First-principles data

When SrCa3S4 (space group R-3m) is calculated with SevenNet-0 (machine-learned potential) (remark: without LO-TO splitting), the maximum zone-center phonon frequency (no LO-TO splitting) is 298 cm-1.